First-principles data

SCAN gives ordered Zr0.25Ti0.75O2 in P2 (+1.6% strain along the [001] axis, no transverse cell relaxation) a theoretical band gap Eg of 3.1 eV.
PBE0 gives HfSSe in P3m1 a theoretical band gap Eg of 2.1 eV.
PBE0@PBE predicts that ordered Ge0.5Si0.5O2 in Cmmm ((001) biaxial strain, ε = -3%) has a theoretical band gap Eg of 6.3 eV.
rev-vdW-DF2 predicts that NbW2MoS8 in P3m1 has a theoretical band gap Eg of 0.0 eV.
DFT-LDA predicts that BiVS4 in P2/m (+3% biaxial strain in the (100) plane) has a theoretical band gap Eg of 0.0 eV.
PBE+D3(BJ) gives HfZrBr4Cl4 in P2 a theoretical band gap Eg of 2.9 eV.
Measurements on unstrained PtAl2 (Fm-3m) find a band gap of 0 eV (a metal, no gap). PBEsol+SOC gives fluorite-type platinum dialuminide in Fm-3m ((001) biaxial strain, ε = +1%) a theoretical band gap Eg of 0.0 eV.
RPBE gives PtCo3Ge4 in Pm a theoretical band gap Eg of 0.0 eV.
In experiments on In0.5Ga0.5P (phase not stated), the band gap is 1.83 eV (p-type). GLLB-SC predicts that ordered In0.5Ga0.5P in Pmn21 has a theoretical band gap Eg of 2.0 eV.
HSE06@PBE gives cubic CsGeBr3 in Pm-3m a theoretical band gap Eg of 1.0 eV.
DFT (PBE) predicts that ZrSi5C5Sn in P3 has a theoretical band gap Eg of 0.0 eV.
LDA (VWN) gives WNb2C3 in P-3m1 (at 7.5 GPa) a theoretical band gap Eg of 0.0 eV.